v2-sregTM gives the neutral point defect V_La in LaFe (space group P63/mmc) (supercell of 32 atoms) a density of electronic states g(E) within roughly 0.4 eV on either side of the Fermi level of 1.070 states/eV per atom, a spin polarization P close to the Fermi level of -9.29 %, a total spin moment ms of the cell of 18.54 μ_B and a largest local magnetic moment (spin contribution) of 1.403 μ_B.
DFT (LDA) predicts that Hf4SSe5Te2 (space group P3m1) has a density of electronic states g(E) within roughly 0.4 eV on either side of the Fermi level of 0.230 states/eV per atom.